Computed values

* gas-phase dissociative electron attachment e⁻ + ZnMe(CH2tBu) → Zn(CH2tBu)⁻ + CH3: B2GP-PLYP-D3(BJ)//ωB97X-D3(BJ) (remark: not checked against measurements) 0 K thermochemical threshold energy 2.24 eV
* the gas-phase dissociative ionization e⁻ + CH2=CF → C2HF⁺ + H + 2 e⁻, parent molecule: 1-fluorovinyl radical: ωB97M-V//ωB97X-D3(BJ) (remark: not checked against measurements) 0 K thermochemical threshold energy 13.14 eV
* dissociative ionization of gaseous InBr3(C2H4) by electron impact to give InBr3 + C2H4⁺ + 2 e⁻: B2GP-PLYP-D3(BJ)//ωB97X-D3(BJ) (remark: not checked against measurements) 0 K thermochemical threshold energy 10.81 eV
* dissociative electron ionisation of an isolated Hf(SH)3 molecule into Hf(SH)2⁺, neutral SH and 2 outgoing electrons: r2SCAN-D4//ωB97X-D3(BJ) (remark: not checked against measurements) 0 K thermochemical threshold energy 11.00 eV
* the gas-phase dissociative ionization e⁻ + PO(OH) → P(OH) + O⁺ + 2 e⁻: ωB97M-V//ωB97X-D3(BJ) (remark: not checked against measurements; unsure, as CCSD(T) disagrees) 0 K thermochemical threshold energy 21.00 eV
* gas-phase dissociative electron attachment e⁻ + GeEt2 → GeEt⁻ + C2H5: PBE0-D3(BJ)//ωB97X-D3(BJ) (remark: not checked against measurements) 0 K thermochemical threshold energy 1.56 eV
* the gas-phase dissociative electron attachment e⁻ + B(OiPr) → B⁻ + OiPr: r2SCAN-D4//ωB97X-D3(BJ) (remark: not checked against measurements) 0 K thermochemical threshold energy 5.57 eV
* gas-phase dissociative electron attachment e⁻ + GeMe(vinyl) → Ge(vinyl) + CH3⁻: ωB97M-V//ωB97X-D3(BJ) (remark: not checked against measurements) 0 K thermochemical threshold energy 2.73 eV
* gas-phase negative ion formation via e⁻ + WHF4 → WHF3⁻ + F: ωB97M-V//ωB97X-D3(BJ) (remark: not checked against measurements; a ground state's spin is unsure) 0 K thermochemical threshold energy 3.40 eV
* dissociative ionization of gas-phase CH2F2 by electron impact to give CHF2⁺ + H + 2e⁻: r2SCAN-D4//ωB97X-D3(BJ) 0 K thermochemical threshold energy 12.88 eV
* gas-phase reaction e + PdI2 → PdI + I⁺ + 2e: PBE0-D3(BJ)//ωB97X-D3(BJ) (remark: not checked against measurements; includes a large, rough spin-orbit shift) 0 K thermochemical threshold energy 11.98 eV
* dissociative electron attachment to gas-phase Al(AsH3) giving Al⁻ + AsH3: ωB97M-V//ωB97X-D3(BJ) (remark: not checked against measurements) 0 K thermochemical threshold energy -0.17 eV
* gas-phase negative ion formation via e⁻ + MnBr3 → MnBr2⁻ + Br: B2GP-PLYP-D3(BJ)//ωB97X-D3(BJ) (remark: not checked against measurements; spin-contaminated) 0 K thermochemical threshold energy -0.40 eV
* gas-phase dissociative electron attachment e⁻ + Ga(CH2Ph)Cl2 → GaCl2 + CH2Ph⁻: r2SCAN-D4//ωB97X-D3(BJ) (remark: not checked against measurements) 0 K thermochemical threshold energy 1.61 eV
* gas-phase negative ion formation via e⁻ + RuO(OH)2 → Ru(OH)2⁻ + O: r2SCAN-D4//ωB97X-D3(BJ) (remark: not checked against measurements; a ground state's spin is unsure) 0 K thermochemical threshold energy 3.70 eV
* gas-phase dissociative ionization e⁻ + Ir(C5Me5)(CO)2 → Ir(CO)2⁺ + C5Me5 + 2 e⁻: r2SCAN-D4//ωB97X-D3(BJ) (remark: not checked against measurements; a ground state's spin is unsure) 0 K thermochemical threshold energy 12.58 eV
* the gas-phase dissociative ionization e⁻ + SnH2(NH2) → SnH(NH2)⁺ + H + 2 e⁻: CCSD(T)//ωB97X-D3(BJ) (remark: not checked against measurements) 0 K thermochemical threshold energy 10.00 eV
* the gas-phase dissociative ionization e⁻ + CF3CHFCHF2 → CHF2CHF⁺ + CF3 + 2 e⁻, parent molecule: 1,1,1,2,3,3-hexafluoropropane: r2SCAN-D4//ωB97X-D3(BJ) 0 K thermochemical threshold energy 13.06 eV
* gas-phase dissociative ionization e⁻ + Se(NEtMe)(OH) → Se(NEtMe)⁺ + OH + 2 e⁻: B2GP-PLYP-D3(BJ)//ωB97X-D3(BJ) (remark: not checked against measurements) 0 K thermochemical threshold energy 10.03 eV
* the gas-phase dissociative ionization e⁻ + PbOCl2 → PbCl2 + O⁺ + 2 e⁻: CCSD(T)//ωB97X-D3(BJ) (remark: not checked against measurements) 0 K thermochemical threshold energy 14.50 eV
* gas-phase dissociative ionization e⁻ + Si(NMe2)2(OH) → Si(NMe2)(OH) + NMe2⁺ + 2 e⁻: ωB97M-V//ωB97X-D3(BJ) (remark: not checked against measurements; a ground state's spin is unsure; the ion is taken intact, though it has a lower isomer) 0 K thermochemical threshold energy 10.53 eV
* gas-phase ion-pair formation e⁻ + MoO2Cl(NEt2) → MoO2Cl⁻ + NEt2⁺ (rearranged) + e⁻: PBE0-D3(BJ)//ωB97X-D3(BJ) (remark: not checked against measurements; a ground state's spin is unsure) 0 K thermochemical threshold energy 6.31 eV
* gas-phase negative ion formation via e⁻ + ZnBrI → ZnI⁻ + Br: ωB97M-V//ωB97X-D3(BJ) (remark: not checked against measurements) 0 K thermochemical threshold energy 1.40 eV
* the gas-phase ion-pair formation e⁻ + GaMe(OEt) → GaMe⁺ + OEt⁻ + e⁻: r2SCAN-D4//ωB97X-D3(BJ) (remark: not checked against measurements) 0 K thermochemical threshold energy 8.56 eV